scandium manganese lead silicide Sc₂Mn₂PbSi (space group Imma, No. 74) / r²SCAN / density of states within about 0.4 eV of the Fermi level: 0.550 states/eV per atom / spin polarisation near the Fermi level: -33.22 % / shear modulus (Hill average): 53.35 GPa / Young's modulus (Hill average): 132.0 GPa / largest spin moment on one atom: 3.943 μB / energy of mixing from ScMnPb and ScMnSi in the P4/nmm structure: 69.94 meV/atom